F6 Mn1 Tl1 in R$\bar{3}$, in the unit cell of TlCoF$_6$
functional: GGA-PBEsol
remark: without LO-TO splitting
top zone-centre optical mode: 561 1/cm

Ca4 Hg1 O5 in I4/m
functional: GGA-PBEsol
remark: without LO-TO splitting
top zone-centre optical mode: 392 1/cm

F6 Pd1 Si1 in R$\bar{3}$m
functional: GGA-PBEsol
remark: without LO-TO splitting
top zone-centre optical mode: 730 1/cm

Re5Ga in Cmmm, +3% biaxial strain in the (100) plane
functional: HSE06
remark: without LO-TO splitting
top zone-centre optical mode: 210 1/cm

stannite-type copper zinc germanium sulfide, +2.4% uniaxial strain along [001]
functional: GGA-PBEsol
remark: without LO-TO splitting
top zone-centre optical mode: 366 1/cm

As1 Bi1 Ga1 In1 in P3m1, in the unit cell of InGaPBi
functional: HSE06
remark: without LO-TO splitting
top zone-centre optical mode: 254 1/cm

Br2 Pt1 Se6 in P$\bar{1}$
functional: r2SCAN+rVV10
remark: without LO-TO splitting
top zone-centre optical mode: 277 1/cm

RbKAuAs in Ama2
functional: r²SCAN
remark: without LO-TO splitting
top zone-centre optical mode: 207 1/cm